Computed values

With r²SCAN, we obtain for BeCdHgSe3 (space group Cm, monoclinic) a mean distance between the Se site and its first-shell neighbors of 2.403 Å.
With HSE, we obtain for ordered Rb0.5Cs0.5ISe3 (space group Pm, monoclinic) a mean distance between the Se site and its first-shell neighbors of 2.237 Å.
Calculations on Ca2WSe5 (space group C2) with r²SCAN yield a mean distance between the Se site and its first-shell neighbors of 2.446 Å.
Calculations on Na2MoO2Se2 (space group C2/c) with GGA-PBEsol yield a mean distance between the Se site and its first-shell neighbors of 2.352 Å.
Calculations on Cu2HfSe3 (space group P21/m, monoclinic) with GGA-PBEsol yield a mean distance between the Se site and its first-shell neighbors of 2.454 Å.
Calculations on Sr2GeSe4 (space group P21/m, monoclinic) with r²SCAN yield a mean distance between the Se site and its first-shell neighbors of 2.348 Å.
Calculations on ordered BaCaSi0.5Ge0.5Se4 (space group Pm, monoclinic) with HSE yield a mean distance between the Se site and its first-shell neighbors of 2.301 Å.
With r²SCAN, we obtain for Mg3Zn3GeSe8 (space group C2/m, monoclinic) a mean distance between the Se site and its first-shell neighbors of 2.675 Å.
With rVV10, we obtain for elemental selenium (Se) (space group C2/m, monoclinic) a mean distance between the Se site and its first-shell neighbors of 2.317 Å.
With r²SCAN, we obtain for Ba2CaTaSe6 (space group C2/m) a mean distance between the Se site and its first-shell neighbors of 2.563 Å.
With r²SCAN, we obtain for scandium sesquiselenide (Sc2Se3) (space group P21/m, monoclinic) a mean distance between the Se site and its first-shell neighbors of 2.726 Å.
With r²SCAN+D3(BJ), we obtain for Bi2OSe2 (space group C2/m, monoclinic) a mean distance between the Se site and its first-shell neighbors of 2.804 Å.
With r²SCAN+rVV10, we obtain for MgWSe4 (space group C2/c, monoclinic) a mean distance between the Se site and its first-shell neighbors of 2.508 Å.
With HSE, we obtain for Ag2SiSe3 (space group C2/c, monoclinic) a mean distance between the Se site and its first-shell neighbors of 2.449 Å.
Calculations on ordered Sr0.5Ca0.5Se2 (space group P2/c, monoclinic) with HSE yield a mean distance between the Se site and its first-shell neighbors of 2.413 Å.
Calculations on YNbSe4 (space group C2/c, monoclinic) with r²SCAN yield a mean distance between the Se site and its first-shell neighbors of 2.539 Å.
Calculations on Ga2Al3Se8 (space group C2/m, monoclinic) with r²SCAN yield a mean distance between the Se site and its first-shell neighbors of 2.519 Å.
With HSE, we obtain for Cs3Rb5Se4 (space group Pm) a mean distance between the Se site and its first-shell neighbors of 3.590 Å.
With r²SCAN, we obtain for HfTiSe4 (space group Pmn21) (on the lattice of HfTiS4) (remark: doubtful: the result may have an error that comes from the set-up or the analysis) a mean distance between the Se site and its first-shell neighbors of 2.503 Å.